Simulation summary

At the hybrid DFT (HSE06) level, the B_Si–N_O complex in quartz (silicon dioxide) in P3_221 (charge +1, spin 1/2, about C1 symmetry, nucleus: O with 2 Si at 1.60 to 1.64 Å, 2.88 Å from the atom with the most spin) shows a ¹⁷O HFC principal value Aii (lowest in magnitude) of -1.19 MHz, a ¹⁷O A-tensor eigenvalue of intermediate magnitude of -1.38 MHz, a largest-magnitude principal value of the ¹⁷O hyperfine tensor of -5.16 MHz and an A_iso^core(¹⁷O) of 0.83 MHz.